Computed values

[MACE-MPA-0 (machine-learned potential)] orthorhombic ordered Sn0.5Si0.5O2 in Pnc2 (remark: doubtful: the cell and its end members may not have kept one structure): alloy formation enthalpy from the Pbcn parent compounds SnO2 and SiO2 = 97.69 meV/atom